Calculated properties

Calculations on V_O in wurtzite BeO (spin-polarized, total moment 0 μB at charge state -2 and 1 μB at charge state -3) with DD-r²SCAN + one-dimensional multiphonon theory with HSE06 coupling (remark: a lower electronic state was found; one charge is never the lowest (negative U); one vibration describes it poorly; the repulsion is overstated; such values missed their lab check badly, and real capture can be far faster) yield a direct multiphonon capture cross-section at 300 K (electron capture at charge -2) of 3.4e-21 cm².
With r²SCAN + one-dimensional multiphonon theory with HSE06 coupling, we obtain for Bi_Ti in anatase (O2Ti) (spin-polarized, total moment 0 μB at charge state +1 and 1 μB at charge state 0) (remark: one charge is never the lowest (negative U); the carrier changes its orbital on the way; other routes probably dominate; such values missed their lab check badly, and real capture can be far faster) a direct multiphonon capture cross-section at 300 K (electron capture at charge +1) of 2.3e-20 cm².
With r²SCAN + one-dimensional multiphonon theory with HSE06 coupling, we obtain for the N_i-N_C complex in 4H-CSi (P63mc) (C(k) site, total magnetization 0 μ_B (q = +2) and 1 μ_B (q = +1)) (remark: the pair isn't bound at some charges; such values missed their lab check badly, and real capture can be far faster) a direct multiphonon capture cross-section at 300 K (hole capture at charge +1) of 4.9e-19 cm².
With HSE06 + one-dimensional multiphonon theory, we obtain for Ca on Ga's site next to Cd on Ga's site in wurtzite GaN (P63mc) (net spin 1 μB at charge -1 and 0 μB at charge -2, in a metastable form at charge -2) (remark: the pair isn't bound at some charges; other routes probably dominate; such values missed their lab check badly, and real capture can be far faster) a direct multiphonon capture cross-section at 300 K (electron capture at charge -1) of 4.9e-24 cm², a direct multiphonon capture cross-section at 450 K (electron capture at charge -1) of 7.9e-23 cm², a direct multiphonon capture coefficient at 300 K (electron capture at charge -1) of 1.3e-16 cm³/s and an activation energy of the capture cross-section near 300 K (electron capture at charge -1) of 0.16 eV.
With DD-r²SCAN + one-dimensional multiphonon theory with HSE06 coupling, we obtain for Nb_In in InP (spin-polarized, total moment 1 μB at charge state +1 and 2 μB at charge state 0) (remark: from an extrapolated curve; other routes probably dominate; such values missed their lab check badly, and real capture can be far faster) a direct multiphonon capture cross-section at 300 K (hole capture at charge 0) of 7.3e-23 cm².
Calculations on the H_i-Ga_Al complex in sapphire (Al2O3) (spin-polarized, total moment 1 μB at charge state 0 and 0 μB at charge state -1) with HISS + one-dimensional multiphonon theory with HSE06 coupling (remark: one charge is never the lowest (negative U); such values missed their lab check badly, and real capture can be far faster) yield a direct multiphonon capture cross-section at 300 K (electron capture at charge 0) of 4.3e-17 cm².
Calculations on N_i in monoclinic O2Zr (spin-polarized, total moment 0 μB at charge state +1 and 1 μB at charge state 0, not the lowest-energy structure but a metastable one at charge state +1) with r²SCAN + one-dimensional multiphonon theory with HSE06 coupling (remark: a lower electronic state was found; one charge is never the lowest (negative U); one vibration describes it poorly; from an extrapolated curve; other routes probably dominate; such values missed their lab check badly, and real capture can be far faster) yield a direct multiphonon capture cross-section at 300 K (electron capture at charge +1) of 1.2e-20 cm².
Calculations on C on O's site next to a vacancy of O in β-Ga2O3 (C2/m) (on the O site with 3 Ga neighbours at a mean 1.91 Å and the O site with 4 Ga neighbours at a mean 2.01 Å, net spin 1 μB at charge +1 and 0 μB at charge 0, in a metastable form at charge 0) with r²SCAN + one-dimensional multiphonon theory with HSE06 coupling (remark: one charge is never the lowest (negative U); a lower electronic state was found; the host also self-traps holes; from an extrapolated curve; such values missed their lab check badly, and real capture can be far faster) yield a direct multiphonon capture cross-section at 300 K (hole capture at charge 0) of 1.2e-19 cm².
Calculations on V_Hf in HfO4Zr (Pc) (spin-polarized, total moment 1 μB at charge state -1 and 0 μB at charge state -2) with DD-r²SCAN + one-dimensional multiphonon theory with HSE06 coupling (remark: the host also self-traps holes; from an extrapolated curve; near or past the s-wave limit, so it only shows fast capture; such values missed their lab check badly, and real capture can be far faster) yield a direct multiphonon capture cross-section at 300 K (hole capture at charge -2) of 9.8e-15 cm².
With HSE06 + one-dimensional multiphonon theory, we obtain for V_S in sphalerite (SZn) (spin-polarized, total moment 0 μB at charge state +2 and 1 μB at charge state +1) (remark: one charge is never the lowest (negative U); from an extrapolated curve; other routes probably dominate; such values missed their lab check badly, and real capture can be far faster) a direct multiphonon capture cross-section at 300 K (hole capture at charge +1) of 5e-24 cm², a direct multiphonon capture cross-section at 450 K (hole capture at charge +1) of 8e-23 cm², a direct multiphonon capture coefficient at 300 K (hole capture at charge +1) of 5.7e-17 cm³/s and an activation energy of the capture cross-section near 300 K (hole capture at charge +1) of 0.20 eV.
With r²SCAN + one-dimensional multiphonon theory with HSE06 coupling, we obtain for B_i in α-quartz O2Si (P3221) (spin-polarized, total moment 0 μB at charge state +1 and 1 μB at charge state 0, not the lowest-energy structure but a metastable one at charge state 0) (remark: one charge is never the lowest (negative U); from an extrapolated curve; such values missed their lab check badly, and real capture can be far faster) a direct multiphonon capture cross-section at 300 K (electron capture at charge +1) of 1.3e-14 cm².
With HSE06 + one-dimensional multiphonon theory, we obtain for the Si_N-B_Si complex in beta-N4Si3 (P63/m) (N site type: 3 × Si at mean 1.73 Å, spin polarization 0 μB at q = 0 and 1 μB at q = -1) (remark: the same atoms are lower as another defect; one charge is never the lowest (negative U); from an extrapolated curve; such values missed their lab check badly, and real capture can be far faster) a direct multiphonon capture cross-section at 300 K (electron capture at charge 0) of 3.6e-14 cm², a direct multiphonon capture cross-section at 150 K (electron capture at charge 0) of 5.3e-14 cm², a direct multiphonon capture cross-section at 450 K (electron capture at charge 0) of 2.7e-14 cm², a direct multiphonon capture coefficient at 300 K (electron capture at charge 0) of 5e-07 cm³/s and an activation energy of the capture cross-section near 300 K (electron capture at charge 0) of -0.02 eV.